Calculated properties

According to HSE06, Ag on the Si site (AgSi) in sinoite (disilicon dinitride oxide) has a d_min(Ag–O), q = +1 of 1.92 Å, an Ag dopant offset from the lattice site at q = +1 of 0.58 Å, a d_min(Ag–O), q = 0 of 1.93 Å, an Ag dopant offset from the lattice site at q = 0 of 0.48 Å, a d_min(Ag–O), q = -1 of 1.93 Å and an Ag dopant offset from the lattice site at q = -1 of 0.49 Å. According to r2SCAN+rVV10//rev-vdW-DF2, CHC(ads) → C2(ads) + H(ads) on Si-terminated TaSi2(10-12) (remark: the same calculation in rev-vdW-DF2 missed its lab check) has an energy barrier for the surface reaction from the adsorbed initial state of 1.86 eV. According to r2SCAN+rVV10 on rescaled rev-vdW-DF2 geometries, B_Si in PtSi(011) (Si termination, depth 3.1 Å) (lattice parameters b < a < c) (remark: the same calculation in rev-vdW-DF2 missed its lab check on pure metals) has a reaction energy of B-for-Si substitution by BH3 gas, with 3/2 H2(g) and solid Si as by-products of 0.33 eV and an E_segr from a like site at 5.1 Å depth to this site (negative if exothermic) of -0.07 eV. At the transition-state theory on rev-vdW-DF2//r2SCAN+rVV10 level, MoO2Cl2 adsorbed on a full inhibitor layer of butanoic acid (bound by nPrCOOH → C4H7O* + O* + ½ H2; 3.9 per nm²) on bare Mo(110) (1.54 nm² cell, gas at 10 Pa) (remark: not checked against measurements; it binds more strongly between the inhibitors; the inhibitors move aside, over an unknown barrier; with estimated vibrations) shows a log10(θ) at adsorption-desorption equilibrium for the intact molecule, 400 °C, reactions ignored of -8.2.